compound, system, functional, remark, result
"O interstitial defect in amorphous InGaZnO₄, cooling rate = 270 K/ps", -, r2SCAN, "a learned potential made the glass; not checked against measurements, and a related check on crystals missed", std. dev. among sites of the 0/-2 transition energy level w.r.t. the VBM 0.20 eV
(0001)-oriented α-quartz (SiO₂) with surface fluorine at an areal density of 9.7 atoms/nm², "etch step (*O)2SiF2 + HF(g) + H2O(g) → (*O)SiF3 + *OH + H2O(g) (HF breaking the Si-O back bond, with H2O as the proton's relay), simulation box with 1.44 nm² in-plane area", r2SCAN+rVV10, a state may be no true minimum, ZPVE term in ΔEr (sep. reactants → sep. products) 0.08 eV
"bcc Mo bicrystal containing interstitial H at an asymmetric Σ75 boundary, (3 4̄ 0)∥(2 1̄1 10), misoriented by 52.2°", "site ranked 148 of 210 by stability with a machine-learned interatomic potential (1 = most stable), 0.67 solute atoms/nm²", PBEsol, not checked against measurements, solute segregation energy with respect to the most stable solute site in bulk Mo (negative for attraction) -0.18 eV
"initially bare α-MoO3(010), after replacing 0.8 O per nm² by S", "periodic surface cell, 1.29 nm² in area", rev-vdW-DF2//r2SCAN+rVV10, the slab may be too thin, "change in the vacuum level from the unmodified surface, with potentials aligned deep in the slab -0.21 eV"